First-principles data

At the GGA-PBE level, a (001) slab of Fe2Ni3 (≈13-Å-thick layer, film plane {110} in the underlying cubic frame) shows a density of states within about 0.2 eV of the Fermi level of 0.981 states/eV per atom, a spin polarisation near the Fermi level of -69.23 % and a largest spin moment on one atom of 2.725 μB.